When a Zn atom (bonded to 5 O; to 4 O without the defect; 3.89 Å from the defect) at an O vacancy (charge +2; the missing O was bonded to 2 Ga and 1 Zn; nearest metals Zn at 1.9 Å, Ga at 2.1 Å, Ga at 2.7 Å, In at 3.6 Å and Ga at 3.8 Å) in amorphous InGaZnO4 is calculated with HSE06 on r2SCAN geometries (remark: such values missed their lab check; a learned potential made the glass; includes a lasting rearrangement of the glass; the sign means little, as η is near 1), the C_Q(⁶⁷Zn) is 13.1 MHz.